DFT results

Within DFT-r2SCAN, vacancy-assisted La migration in Pd$_2$Si (P-62m, no. 189) (on Pd's site, paired with a vacancy of Pd) (remark: not checked against measurements; the whole cell distorts, so it may depend on the cell's size; activation energies built on it missed their lab check) is found to have an in-plane migration barrier, (001) plane of 1.43 eV, an upper-bound activation energy for migration in three dimensions of 2.63 eV and an energy of the highest solute–vacancy exchange transition state above the lowest-energy solute–vacancy pair of 1.39 eV.

diffusion of the pair of substitutional Ag and a vacancy on Al sites in bulk CsCl-type IrAl was studied in DFT-PBEsol (remark: not checked against measurements), where its migration barrier E$_m$ equals 2.81 eV.